Computed values

## unsupported 6-cation-layer Hf0.5Zr0.5O2 (100) slab cleaved from the monoclinic P21/c phase, cations ordered in alternating Hf and Zr planes, 4 H2O per surface, in-plane cell area 27 Å²
PBEsol on r²SCAN+rVV10 geometries results
remark: not checked against measurements
relative energy (references: bulk monoclinic P21/c and free H2O, 0 K): -285.5 meV per cation

## unsupported 6-cation-layer HfO2 (100) slab cleaved from the antipolar Pbca phase, Miller indices referred to a 10.0 × 5.2 × 5.0 Å cell, 4 H2O adsorbed per 26 Å² surface cell on each side
r²SCAN+rVV10 results
remark: not checked against measurements
relative energy (references: bulk monoclinic P21/c and free H2O, 0 K): -249.8 meV per cation
total energy of the corresponding bulk phase relative to the bulk m-phase (P21/c): 24.0 meV per cation

## a free-standing (001) film of 8 cation layers cut from monoclinic (P21/c) ZrO2, with 2 H2O taken up on each face per 27 Å² cell
LDA on r²SCAN+rVV10 geometries results
remark: not checked against measurements
relative energy (references: bulk monoclinic P21/c and free H2O, 0 K): -81.2 meV per cation